Simulation summary

When gaseous Mo(NtBu)2Me (name: bis(tert-butylimido)(methyl)molybdenum) is calculated with G0W0@ωB97X-D3(BJ)//ωB97X-D3(BJ) (remark: not checked against measurements), the negative of the energy of occupied level 1 relative to vacuum, counted from the highest, degenerate levels grouped is 7.1 eV, the negative of the energy of occupied level 2 relative to vacuum, counted from the highest, degenerate levels grouped is 8.7 eV, the negative of the energy of occupied level 3 relative to vacuum, counted from the highest, degenerate levels grouped is 8.7 eV, the negative of the energy of occupied level 4 relative to vacuum, counted from the highest, degenerate levels grouped is 8.9 eV, the negative of the energy of occupied level 5 relative to vacuum, counted from the highest, degenerate levels grouped is 9.7 eV and the negative of the energy of occupied level 6 relative to vacuum, counted from the highest, degenerate levels grouped is 9.9 eV.
When gaseous RhCp(CO)(py) (name: carbonyl(cyclopentadienyl)(pyridine)rhodium) is calculated with G0W0@ωB97X-D3(BJ)//ωB97X-D3(BJ) (remark: not checked against measurements), the negative of the energy of occupied level 1 relative to vacuum, counted from the highest, degenerate levels grouped is 6.1 eV, the negative of the energy of occupied level 2 relative to vacuum, counted from the highest, degenerate levels grouped is 7.0 eV, the negative of the energy of occupied level 3 relative to vacuum, counted from the highest, degenerate levels grouped is 7.8 eV, the negative of the energy of occupied level 4 relative to vacuum, counted from the highest, degenerate levels grouped is 8.5 eV, the negative of the energy of occupied level 5 relative to vacuum, counted from the highest, degenerate levels grouped is 8.7 eV and the negative of the energy of occupied level 6 relative to vacuum, counted from the highest, degenerate levels grouped is 9.5 eV.
When gaseous IrH2Cl (name: chlorodihydridoiridium) is calculated with G0W0@ωB97X-D3(BJ)//ωB97X-D3(BJ) (remark: not checked against measurements), the negative of the energy of occupied level 1 relative to vacuum, counted from the highest, degenerate levels grouped is 9.3 eV, the negative of the energy of occupied level 2 relative to vacuum, counted from the highest, degenerate levels grouped is 9.9 eV, the negative of the energy of occupied level 3 relative to vacuum, counted from the highest, degenerate levels grouped is 12.3 eV, the negative of the energy of occupied level 4 relative to vacuum, counted from the highest, degenerate levels grouped is 13.4 eV, the negative of the energy of occupied level 5 relative to vacuum, counted from the highest, degenerate levels grouped is 13.5 eV and the negative of the energy of occupied level 6 relative to vacuum, counted from the highest, degenerate levels grouped is 13.6 eV.
When gaseous ZrMeF (name: fluoro(methyl)zirconium) is calculated with G0W0@ωB97X-D3(BJ)//ωB97X-D3(BJ) (remark: not checked against measurements; a ground state's spin is unsure), the negative of the energy of occupied level 1 relative to vacuum, counted from the highest, degenerate levels grouped is 6.9 eV, the negative of the energy of occupied level 2 relative to vacuum, counted from the highest, degenerate levels grouped is 7.0 eV, the negative of the energy of occupied level 3 relative to vacuum, counted from the highest, degenerate levels grouped is 9.8 eV, the negative of the energy of occupied level 4 relative to vacuum, counted from the highest, degenerate levels grouped is 13.7 eV, the negative of the energy of occupied level 5 relative to vacuum, counted from the highest, degenerate levels grouped is 13.7 eV and the negative of the energy of occupied level 6 relative to vacuum, counted from the highest, degenerate levels grouped is 14.4 eV.
We ran G0W0@ωB97X-D3(BJ)//ωB97X-D3(BJ) on gaseous B(NH2)3 (name: triaminoborane) and found that its negative of the energy of occupied level 1 relative to vacuum, counted from the highest, degenerate levels grouped is 9.3 eV, its negative of the energy of occupied level 2 relative to vacuum, counted from the highest, degenerate levels grouped is 12.0 eV, its negative of the energy of occupied level 3 relative to vacuum, counted from the highest, degenerate levels grouped is 14.3 eV, its negative of the energy of occupied level 4 relative to vacuum, counted from the highest, degenerate levels grouped is 15.9 eV, its negative of the energy of occupied level 5 relative to vacuum, counted from the highest, degenerate levels grouped is 17.3 eV and its negative of the energy of occupied level 6 relative to vacuum, counted from the highest, degenerate levels grouped is 17.8 eV.
We ran G0W0@ωB97X-D3(BJ)//ωB97X-D3(BJ) on gaseous PO(OMe) (name: methoxooxophosphorus) and found that its negative of the energy of occupied level 1 relative to vacuum, counted from the highest, degenerate levels grouped is 11.0 eV, its negative of the energy of occupied level 2 relative to vacuum, counted from the highest, degenerate levels grouped is 12.0 eV, its negative of the energy of occupied level 3 relative to vacuum, counted from the highest, degenerate levels grouped is 12.5 eV, its negative of the energy of occupied level 4 relative to vacuum, counted from the highest, degenerate levels grouped is 13.6 eV, its negative of the energy of occupied level 5 relative to vacuum, counted from the highest, degenerate levels grouped is 15.8 eV and its negative of the energy of occupied level 6 relative to vacuum, counted from the highest, degenerate levels grouped is 16.7 eV.
We ran G0W0@ωB97X-D3(BJ)//ωB97X-D3(BJ) on gaseous AlCl2(NEt2) (name: dichloro(diethylamido)aluminium) and found that its negative of the energy of occupied level 1 relative to vacuum, counted from the highest, degenerate levels grouped is 9.0 eV.
When gaseous IrI3 (name: iridium triiodide) is calculated with G0W0@ωB97X-D3(BJ)//ωB97X-D3(BJ) (remark: not checked against measurements; a ground state's spin is unsure), the negative of the energy of occupied level 1 relative to vacuum, counted from the highest, degenerate levels grouped is 8.6 eV, the negative of the energy of occupied level 2 relative to vacuum, counted from the highest, degenerate levels grouped is 8.9 eV, the negative of the energy of occupied level 3 relative to vacuum, counted from the highest, degenerate levels grouped is 9.4 eV, the negative of the energy of occupied level 4 relative to vacuum, counted from the highest, degenerate levels grouped is 10.1 eV, the negative of the energy of occupied level 5 relative to vacuum, counted from the highest, degenerate levels grouped is 11.5 eV and the negative of the energy of occupied level 6 relative to vacuum, counted from the highest, degenerate levels grouped is 11.9 eV.
When gaseous Ti(NMe2)2 (name: bis(dimethylamido)titanium) is calculated with G0W0@ωB97X-D3(BJ)//ωB97X-D3(BJ) (remark: not checked against measurements), the negative of the energy of occupied level 1 relative to vacuum, counted from the highest, degenerate levels grouped is 6.0 eV, the negative of the energy of occupied level 2 relative to vacuum, counted from the highest, degenerate levels grouped is 6.6 eV, the negative of the energy of occupied level 3 relative to vacuum, counted from the highest, degenerate levels grouped is 7.9 eV, the negative of the energy of occupied level 4 relative to vacuum, counted from the highest, degenerate levels grouped is 8.2 eV, the negative of the energy of occupied level 5 relative to vacuum, counted from the highest, degenerate levels grouped is 10.7 eV and the negative of the energy of occupied level 6 relative to vacuum, counted from the highest, degenerate levels grouped is 10.8 eV.
We ran G0W0@ωB97X-D3(BJ)//ωB97X-D3(BJ) on gaseous Sn(OMe)2 (name: dimethoxotin) and found that its negative of the energy of occupied level 1 relative to vacuum, counted from the highest, degenerate levels grouped is 9.6 eV.
When gaseous ReO3Me (name: methyltrioxorhenium) is calculated with G0W0@ωB97X-D3(BJ)//ωB97X-D3(BJ) (remark: not checked against measurements), the negative of the energy of occupied level 1 relative to vacuum, counted from the highest, degenerate levels grouped is 12.2 eV, the negative of the energy of occupied level 2 relative to vacuum, counted from the highest, degenerate levels grouped is 12.3 eV, the negative of the energy of occupied level 3 relative to vacuum, counted from the highest, degenerate levels grouped is 13.4 eV, the negative of the energy of occupied level 4 relative to vacuum, counted from the highest, degenerate levels grouped is 14.4 eV, the negative of the energy of occupied level 5 relative to vacuum, counted from the highest, degenerate levels grouped is 15.0 eV and the negative of the energy of occupied level 6 relative to vacuum, counted from the highest, degenerate levels grouped is 15.8 eV.
When gaseous ZrCl3(NCO) (name: trichloro(isocyanato)zirconium) is calculated with G0W0@ωB97X-D3(BJ)//ωB97X-D3(BJ) (remark: not checked against measurements), the negative of the energy of occupied level 1 relative to vacuum, counted from the highest, degenerate levels grouped is 11.7 eV, the negative of the energy of occupied level 2 relative to vacuum, counted from the highest, degenerate levels grouped is 12.1 eV, the negative of the energy of occupied level 3 relative to vacuum, counted from the highest, degenerate levels grouped is 12.5 eV, the negative of the energy of occupied level 4 relative to vacuum, counted from the highest, degenerate levels grouped is 12.7 eV, the negative of the energy of occupied level 5 relative to vacuum, counted from the highest, degenerate levels grouped is 13.1 eV and the negative of the energy of occupied level 6 relative to vacuum, counted from the highest, degenerate levels grouped is 13.6 eV.